Computed values

SiMeCl3 adsorbed on bare monoclinic ZrO2(-111), molecular adsorption, coverage 0.75 nm⁻²
functional: r2SCAN+rVV10
remark: at best metastable, as a reacted form is lower in r2SCAN+rVV10
min. d(Cl–Zr), adsorbate Cl to surface Zr: 2.66 Å
min. d(Si–O), adsorbate Si to surface O: 1.71 Å
largest Δr(Si–Cl) upon adsorption: 0.194 Å
largest Δr(Si–C) upon adsorption: 0.029 Å
largest Δr(C–H) upon adsorption: 0.001 Å